With LDA, we obtain for O6Pb3Sn in R-3, no. 148 (+2% [11-20] uniaxial strain) a strain energy per atom of 2.541 meV/atom and a uniaxial tensile stress (negative in compression) of 2.984 GPa.

With r2SCAN, we obtain for Ga2AlB2N5 in R3m a lowest zone-center optical phonon frequency (negative if imaginary) of 97.58 1/cm.

With r2SCAN, we obtain for Si7Sn in Amm2, no. 38 (at the lattice parameters of GeSi7) a mean NN distance of 2.333 angstrom and a mean distance between the tin site and the 4 closest atoms of 2.473 angstrom.

Calculations on Fe2Si in P-3m1 with PBEsol yield a density of electronic states g(E) within roughly 0.2 eV on either side of the Fermi level of 0.572 states/eV per atom, a spin polarisation in the vicinity of the Fermi level of 54.59 % and a largest on-site spin moment of 2.552 μ_B.

With OFR2, we obtain for Ca2IrSi in Amm2, no. 38 a V/N of 23.6 Å³ per atom.

Calculations on AuCa2CuSn2Zn4 in Amm2, no. 38 with PBEsol yield a bulk modulus of 68 GPa.

Calculations on Mg2Y2Cu2As3P in Cm with MACE-MPA-0 (machine-learned potential) yield a V/N of 20.5 Å³ per atom.

With r2SCAN+D3(BJ), we obtain for Nb3Se8Te in C2/m, no. 12 a density of electronic states g(E) within roughly 0.4 eV on either side of the Fermi level of 0.516 states/eV per atom and a largest normal-mode wavenumber at the simulation cell's Brillouin-zone center of 287.6 1/cm.

Calculations on In4NPAs2 in R3m with r2SCAN yield a density of electronic states g(E) within roughly 0.2 eV on either side of the Fermi level of 0.079 states/eV per atom.

Calculations on AgPd in Fd-3m, no. 227 with TM (remark: doubtful: it includes the strain energy of another functional's geometry) yield an E_f of -0.06 eV atom⁻¹.

Calculations on CaFS in C2/m, no. 12 with PET-MAD-S 1.6 (machine-learned potential) yield a lowest zone-center optical phonon frequency (negative if imaginary) of 85.19 1/cm.

Calculations on Cl2NNa5 in R-3m, no. 166 with LAK (remark: doubtful: it includes the strain energy of another functional's geometry) yield an E_f of -0.98 eV atom⁻¹.